Computed values

Q: What does r²SCAN+D3(BJ)-ATM give for V5W4Ru in P4/mmm?
A: The density of states N(E) averaged over approximately E_F ± 0.2 eV is 0.542 states/eV per atom.

Task: estimate the PBEsol result for the (001) facet of WPd4 in I4/m (7.6 Å film).
Answer: density of states N(E) averaged over approximately E_F ± 0.2 eV 0.863 states/eV per atom

Task: estimate the r²SCAN+D3(BJ)+SOC result for the (110) surface of MgYCu2 in Fm-3m (9.3 Å film).
Answer: density of states N(E) averaged over approximately E_F ± 0.2 eV 0.710 states/eV per atom

Q: What does BEEF-vdW give for the (110) facet of Ti3TaNb in C2/m (9.6 Å film)?
A: The density of states N(E) averaged over approximately E_F ± 0.2 eV is 1.640 states/eV per atom.

Task: estimate the HISS+SOC result for CaLa2Pt2 in P4/mbm.
Answer: density of states N(E) averaged over approximately E_F ± 0.2 eV 0.672 states/eV per atom

Task: estimate the v2-sregTM result for the (101) surface of La5Zn4Al in P4/mmm (10.9 Å film).
Answer: density of states N(E) averaged over approximately E_F ± 0.2 eV 0.977 states/eV per atom

Q: What does PBEsol give for a (010) film of PtAg3 (about 8 Å thick ({110} on the underlying cubic axes), with Cd for the outermost Ag)?
A: The density of states N(E) averaged over approximately E_F ± 0.2 eV is 0.445 states/eV per atom.

Task: estimate the rVV10 result for the (001) surface of NiCuTe in P4/nmm (17.3 Å film).
Answer: density of states N(E) averaged over approximately E_F ± 0.2 eV 0.574 states/eV per atom

Q: What does PBEsol give for the (100) facet of GaSb in I-4m2 (8.2 Å film)?
A: The density of states N(E) averaged over approximately E_F ± 0.2 eV is 0.395 states/eV per atom.

Q: What does PBEsol give for the (100) facet of ScNiP in Pnma (6.3 Å film)?
A: The density of states N(E) averaged over approximately E_F ± 0.2 eV is 0.741 states/eV per atom.

Q: What does HSEsol give for the (10-10) facet of SrIn5 in P6/mmm (17.9 Å film)?
A: The density of states N(E) averaged over approximately E_F ± 0.2 eV is 0.505 states/eV per atom.

Task: estimate the AM05 result for the (0001) surface of Ta2Mo3 in R-3m (9.3 Å film).
Answer: density of states N(E) averaged over approximately E_F ± 0.2 eV 1.098 states/eV per atom